Simulation summary

formula & space group & functional & ΔEf [eV atom⁻¹] \\
\hline
Hf3Ga5 & Pmmm & SevenNet-l3i5 (machine-learned potential) & -0.4 \\